| Compound | Space group | Case | Functional | Remark | Result |
|---|---|---|---|---|---|
| AgCuAs2S2 | Pmn21 | -1.5% uniaxial strain along [100] | PBE+D3 | - | electronic DOS in a window of about ±0.4 eV centered on the Fermi energy 0.083 states/eV per atom; E(ε) − E(0) 0.905 meV atom⁻¹; uniaxial stress σ (positive in tension) -0.928 GPa |
| Ta6WC7 | C2/m | - | SCAN | - | electronic DOS in a window of about ±0.4 eV centered on the Fermi energy 0.334 states/eV per atom |
| cubic Cd13K | Fm-3c | - | revPBE+D3 | - | electronic DOS in a window of about ±0.4 eV centered on the Fermi energy 0.234 states/eV per atom |
| trigonal Sn3CuAu2 | P-3m1 | - | r2SCAN meta-GGA | - | electronic DOS in a window of about ±0.4 eV centered on the Fermi energy 0.323 states/eV per atom |
| tetragonal Co3Zr2Ba2O8 | I4/mmm | - | DFT-LDA | - | electronic DOS in a window of about ±0.4 eV centered on the Fermi energy 0.648 states/eV per atom; spin polarisation near the Fermi level -26.08 % |
| orthorhombic GaFe2 | Cmmm | - | DFT (PBEsol) | - | electronic DOS in a window of about ±0.4 eV centered on the Fermi energy 0.863 states/eV per atom; largest single-site spin moment (m_max) 1.951 Bohr magnetons |
| rhombohedral AlRu8Nb3 | R3m | - | DFT (PBEsol) | - | electronic DOS in a window of about ±0.4 eV centered on the Fermi energy 1.102 states/eV per atom |
| rhombohedral VAuO2 | R-3m | FM state | DFT (PBEsol) | - | electronic DOS in a window of about ±0.4 eV centered on the Fermi energy 0.496 states/eV per atom; spin polarisation near the Fermi level 55.78 %; largest single-site spin moment (m_max) 0.759 Bohr magnetons |
| hexagonal TaPI | P-6m2 | P-6m2 ordered phase, 35% dissimilar pairs | r²SCAN+D3(BJ) | - | electronic DOS in a window of about ±0.4 eV centered on the Fermi energy 0.543 states/eV per atom; total energy with respect to the P-6m2 configuration with 30% unlike-atom pairs -102.2 meV atom⁻¹ |
| orthorhombic NbHf2TiS8 | Cmm2 | - | DFT (PBEsol) | - | electronic DOS in a window of about ±0.4 eV centered on the Fermi energy 0.398 states/eV per atom |
| tetragonal Ga6La | P4/nbm | - | DFT (PBE) | - | electronic DOS in a window of about ±0.4 eV centered on the Fermi energy 0.222 states/eV per atom |
| trigonal V2Hf3S2Se8 | P3m1 | - | vdW-DF-cx | - | electronic DOS in a window of about ±0.4 eV centered on the Fermi energy 0.401 states/eV per atom; spin polarisation near the Fermi level 64.77 %; largest single-site spin moment (m_max) 1.337 Bohr magnetons |
| orthorhombic CoSi (cobalt monosilicide) | Pnma | - | r²SCAN+rVV10 | - | electronic DOS in a window of about ±0.4 eV centered on the Fermi energy 0.292 states/eV per atom; spin polarisation near the Fermi level -6.24 %; largest single-site spin moment (m_max) 0.540 Bohr magnetons |
| trigonal AlBN2 | P3m1 | - | r²SCAN+D4 | doubtful | electronic DOS in a window of about ±0.4 eV centered on the Fermi energy 0.230 states/eV per atom |
| trigonal Sb4NBr | P3m1 | - | DFT (PBE) | - | electronic DOS in a window of about ±0.4 eV centered on the Fermi energy 0.365 states/eV per atom |
| monoclinic W2NbTaAs8 | Cm | biaxially strained by -3% in the (100) plane, cell otherwise fixed | DFT (PBE) | - | electronic DOS in a window of about ±0.4 eV centered on the Fermi energy 0.310 states/eV per atom |